- Sr2Cu2PdO4Cl2 [I4/mmm, tetragonal]: r2SCAN+rVV10 magnetic moment per atom 0.00 μB/atom
- RuSe2 [Pnnm, orthorhombic]: r2SCAN magnetic moment per atom 0.00 μB/atom
- CuMnFeO4 [Imma, orthorhombic]: r2SCAN+U magnetic moment per atom 0.29 μB/atom
- Li10Cu2BN5 [R-3m, rhombohedral]: HSE06 magnetic moment per atom 0.00 μB/atom
- Y2TeSe2 [Immm]: HSE06 magnetic moment per atom 0.00 μB/atom
- BaSrHfZrO6 [F-43m, cubic]: r2SCAN magnetic moment per atom 0.00 μB/atom
- MgH2 [Pbca]: r2SCAN magnetic moment per atom 0.00 μB/atom
- P4S3I2 [Cm, monoclinic]: r2SCAN+D4 magnetic moment per atom 0.00 μB/atom
- MgMnFeAs2 [P-4m2, tetragonal]: r2SCAN (remark: the magnetic order is undecided) magnetic moment per atom 0.20 μB/atom
- Ba3MgO4 [P21/m, monoclinic]: r2SCAN magnetic moment per atom 0.00 μB/atom
- KCaBiI6 [P312]: vdW-DF-cx magnetic moment per atom 0.00 μB/atom
- Gd4IrAu3 [Im-3m, cubic]: r2SCAN magnetic moment per atom 0.00 μB/atom